Mg3RhGa2 in Immm (+1% uniaxial strain along [100]) was studied in hybrid DFT (HSE06) (remark: doubtful: it relaxed to a cell whose proportions differ from the given one's by over 8%), where its DOS near EF (about ±0.2 eV) equals 0.361 states/eV per atom, its strain-induced change in total energy equals 0.514 meV per atom and its stress along the uniaxial loading direction (positive for tension) equals 0.620 GPa.

Within vdW-DF-cx, Lu2PdAg in P4/mmm is found to have a DOS near EF (about ±0.2 eV) of 0.655 states/eV per atom and an average electron speed at the Fermi level of 5.844 10⁵ m/s.

Sc2Si in P-62m (on the lattice of Ti2Si) was studied in optB86b-vdW, where its DOS near EF (about ±0.2 eV) equals 1.123 states/eV per atom.

ordered ZrS0.5Se0.5Te in P3m1 was studied in DFT (r2SCAN), where its DOS near EF (about ±0.2 eV) equals 0.380 states/eV per atom.

Li3Ru in P63/mmc was studied in HSE03, where its DOS near EF (about ±0.2 eV) equals 0.523 states/eV per atom, its near-EF spin polarization equals -65.37 % and its highest spin moment of any atom equals 1.487 μ_B.

Within TPSS, ZrTiZnIn in P4mm is found to have a DOS near EF (about ±0.2 eV) of 0.934 states/eV per atom and an average electron speed at the Fermi level of 2.529 10⁵ m/s.

Within WC, MgYPdGa in F-43m is found to have a DOS near EF (about ±0.2 eV) of 0.504 states/eV per atom and an average electron speed at the Fermi level of 6.344 10⁵ m/s.

V5S4 in I4/m was studied in r²SCAN+rVV10, where its DOS near EF (about ±0.2 eV) equals 0.586 states/eV per atom.

Within HISS, Zn3Al in C2/m (-1% biaxial strain in the (010) plane) is found to have a DOS near EF (about ±0.2 eV) of 0.240 states/eV per atom and an average electron speed at the Fermi level of 15.07 10⁵ m/s.

TiPtPd2 in P4/mmm (on the lattice of HfPtPd2) was studied in DFT-LDA (remark: doubtful: the average over energy may be far from the value at the Fermi level itself, and can even change the other way), where its DOS near EF (about ±0.2 eV) equals 0.492 states/eV per atom and its average electron speed at the Fermi level equals 2.148 10⁵ m/s.

W2CoPt in Pmm2 was studied in DFT-LDA, where its DOS near EF (about ±0.2 eV) equals 0.589 states/eV per atom and its average electron speed at the Fermi level equals 4.470 10⁵ m/s.

C54 NbSi2 was studied in DFT (r2SCAN), where its DOS near EF (about ±0.2 eV) equals 0.269 states/eV per atom.

Pb7Si in R3m was studied in DFT-LDA, where its DOS near EF (about ±0.2 eV) equals 0.201 states/eV per atom, its polycrystalline shear modulus in the Voigt-Reuss-Hill approximation equals 16.14 GPa, its VRH-averaged elastic modulus E equals 42.45 GPa, its C11 equals 62.01 GPa, its C12 equals 27.11 GPa and its C13 equals 25.00 GPa.

Li3ScAs2 in P-3m1 was studied in r²SCAN+SOC, where its DOS near EF (about ±0.2 eV) equals 0.037 states/eV per atom.

Ti6BSb2 in P-62m was studied in DFT (PBEsol), where its DOS near EF (about ±0.2 eV) equals 0.479 states/eV per atom, its polycrystalline shear modulus in the Voigt-Reuss-Hill approximation equals 81.94 GPa, its VRH-averaged elastic modulus E equals 204.8 GPa, its C11 equals 250.4 GPa, its C12 equals 91.49 GPa and its C13 equals 86.38 GPa.

WTaAl2 in Cmmm was studied in BEEF-vdW, where its DOS near EF (about ±0.2 eV) equals 0.608 states/eV per atom, its average electron speed at the Fermi level equals 5.420 10⁵ m/s, its polarization-averaged intraband plasma energy equals 6.264 eV and its ρ0λ averaged over transport directions equals 8.419 10⁻¹⁶ Ω m².